Calculated properties

formula	symmetry	method	net magnetic moment μ [μB per atom]
KRbU2O6	Fm-3m, cubic	HSE06	0.20
TaZrTi2O8	P422, tetragonal	LDA	0.08
Ti2ZrMoS8	P2/m, monoclinic	rVV10	0.07
Pd3Ni3Cd2	Pmmm, orthorhombic	PBEsol	0.23